TiN(100) with 2 O substituted for each N at 2.8 per nm², from the bare surface, recoil ejection of O from the surface, 8.519 eV primary knock-on atom O in the topmost position, 1 O–Ti bond to the slab, directed along the normal toward vacuum, 0.71 nm² cell, 0 K, one simulation by r2SCAN molecular dynamics => magnetic moment within the O's atomic spheres (at 5.66 fs) 0.00 μB, magnetic moment within the O's atomic spheres (at 12.96 fs) 0.93 μB, magnetic moment within the O's atomic spheres (at 20.58 fs) 1.06 μB, magnetic moment within the O's atomic spheres (at 31.89 fs) 1.18 μB, magnetic moment within the O's atomic spheres (at 45.88 fs) 1.23 μB, magnetic moment within the O's atomic spheres (at 59.19 fs) 1.27 μB
Si0.5Ge0.5(100)-(2×1), with one H on each dimer atom, then modified (added O: 6.5 per nm²), recoil ejection of O from the surface, kick along the outward normal to the O atom, which has 1 O-Ge and 1 O-Si bonds to the surface and lies 1.23 Å below the highest atom, 1.22 nm² cell at 0 K, one trajectory after a recoil of 11.4 eV by r2SCAN molecular dynamics => magnetic moment within the O's atomic spheres (at 4.67 fs) 0.00 μB, magnetic moment within the O's atomic spheres (at 9.81 fs) 0.00 μB, magnetic moment within the O's atomic spheres (at 14.9 fs) 0.50 μB, magnetic moment within the O's atomic spheres (at 22.41 fs) 0.69 μB, magnetic moment within the O's atomic spheres (at 31.24 fs) 1.10 μB, magnetic moment within the O's atomic spheres (at 44.22 fs) 1.19 μB